α-cristobalite SiO$_2$(101) surface with 4.9 single silanol groups per nm², band of the Si-O stretch of OH bonded to Si (the lower in wavenumber of 2 such; 2 modes per cell) at the reacting site after the step O-H* + Mo(NMe2)4 → O-Mo(NMe2)3* + HNMe2, computational cell 1.6 nm² in area; r2SCAN+rVV10 (remark: the product may have lower forms); d$_{avg}$ of the bonds involved in the stretching mode: 1.630 Å; Cartesian IFC between the bonded atoms in the bond direction: 25.9 eV/Å²; band composition (share of the assigned motion): 74 %
4H-SiC in P6$_3$mc, hexagonal, interstitial N atom complexed with a Ti-for-Si substitution ($\mathrm{N_{i}}$–$\mathrm{Ti_{Si}}$), 4H polytype, charge 0, spin 1/2, on the quasi-cubic site of Si, about Cs symmetry, nucleus: Ti with 1 N at 1.92 Å and 4 C at 2.01 to 2.06 Å, part of the defect, 1.92 Å from the atom with the most spin; HSE06; Voronoi spin population of the atom: -0.015 electrons; local s-channel spin population (PAW-sphere projection): -0.001 electrons; site-projected net spin of p character (PAW sphere): -0.001 electrons; N$_d$↑ − N$_d$↓ in the atom's PAW sphere: -0.015 electrons
single oxygen atom on the (0001) face of magnesium; PBEsol (remark: not checked against measurements); E$_b$ of the adatom relative to the free atom (negative = bound): -7.794 eV
tetragonal WSi$_2$(112) slab with one atom of its terminating Si plane replaced by Pd; RPBE on rescaled rev-vdW-DF2 geometries (remark: the same calculation in rev-vdW-DF2 missed its lab check on pure metals; metastable, as the impurity lies lower away from the site); energy to replace one silicon atom with palladium using the elemental solids as reservoirs: -0.03 eV; ΔE$_{seg}$ (this site minus the equivalent site at 4.4 Å depth): -2.00 eV
hydrogen loss from adsorbed CH$_3$CH$_2$CH$_2$CH (CH$_3$CH$_2$CH$_2$CH* → CH$_3$CH$_2$CH$_2$C* + H*) on the Si/Ti-terminated C54-TiSi$_2$(131) slab with bulk axes a < b < c; harmonic transition-state theory on RPBE//rev-vdW-DF2; log₁₀ of the forward rate constant k$_f$ (s⁻¹) at 200 °C: 5.5; log₁₀ of the forward rate constant k$_f$ (s⁻¹) at 300 °C: 6.8; log₁₀ of the forward rate constant k$_f$ (s⁻¹) at 400 °C: 7.8; log10(k$_{rev}$/s⁻¹) at 300 °C, per site at unit coverages: 10.3
CH$_3$CH$_2$CH$_3$* → CH$_3$CH$_2$CH$_2$* + H* on the Al-terminated D0₂₃ ZrAl$_3$(110) surface; RPBE//rev-vdW-DF2 (remark: not checked against measurements); surface reaction energy ΔE, each adsorbate in its own cell: 0.41 eV
amorphous oxide with a metal composition of In:Ga:Zn = 4:1:1, Zn atom (bonded to 5 O; to 4 O without the defect; 3.07 Å from the defect) at an O vacancy with one H 4.1 Å away (charge -1; as H on metal; the missing O was bonded to 3 In and 1 Ga; the metals nearest to the vacant site are In at 1.6 Å, In at 1.7 Å, In at 2.5 Å, In at 3.3 Å and In at 3.4 Å); HSE06 on r2SCAN geometries (remark: such values missed their lab check; a learned potential made the glass; it may ionize in a larger cell; metals trap two of the electrons, and in HSE06 such forms are almost never as stable as charge +1); C_Q(⁶⁷Zn): -27.7 MHz
gaseous GeEtCl, name: chloro(ethyl)germanium; binary-encounter-Bethe (BEB) theory on G0W0 levels//ωB97X-D3(BJ) (remark: not checked against measurements); energy of the electron-impact ionisation cross-section maximum: 64 eV